According to HISS, vanadium (V, which isn't a vacancy) on Hf's site in monoclinic HfO2 (space group P21/c) (net spin 1 μB at charge +2 and 0 μB at charge +1) (remark: the same atoms are lower as another defect; the host also self-traps holes; such barriers missed their lab check, and real ones can be far lower) has a classical hole trapping barrier from configuration-coordinate potential energy curves, defect charge +1 before capture of 0.06 eV and a hole capture barrier from Marcus theory (initial charge state +1) of 0.06 eV. According to DD-r2SCAN, Li on the Zn site (LiZn) in monoclinic indium gallium zinc oxide (InGaZnO4) (space group P2/m, no. 10) (with its cations ordered, net spin 2 μB at charge +1 and 1 μB at charge 0) (remark: from an extrapolated curve; such barriers missed their lab check, and real ones can be far lower) has a classical barrier to electron trapping by the defect in charge state +1, from configuration-coordinate curves of 0.65 eV, an activation barrier for capture of an electron at charge +1, Marcus model of 0.89 eV, a classical hole trapping barrier from configuration-coordinate potential energy curves, defect charge 0 before capture of 0.01 eV and a hole capture barrier from Marcus theory (initial charge state 0) of 0.02 eV. At the DD-r2SCAN level, a vacant O site (VO) in low quartz (silicon(IV) oxide) (net spin 0 μB at charge +2 and 1 μB at charge +1) (remark: one charge is never the lowest (negative U); the carrier changes its orbital on the way; one vibration describes it poorly; such barriers missed their lab check, and real ones can be far lower) shows a classical hole trapping barrier from configuration-coordinate potential energy curves, defect charge +1 before capture of 1.16 eV and a hole capture barrier from Marcus theory (initial charge state +1) of 0.44 eV. At the r²SCAN level, Bi on the Si site (BiSi) in beta-trisilicon tetranitride (net spin 0 μB at charge +1 and 1 μB at charge 0) (remark: one charge is never the lowest (negative U); such barriers missed their lab check, and real ones can be far lower) shows a classical barrier to electron trapping by the defect in charge state +1, from configuration-coordinate curves of 2.31 eV, an activation barrier for capture of an electron at charge +1, Marcus model of 2.38 eV, a classical hole trapping barrier from configuration-coordinate potential energy curves, defect charge 0 before capture of 0.18 eV and a hole capture barrier from Marcus theory (initial charge state 0) of 0.13 eV.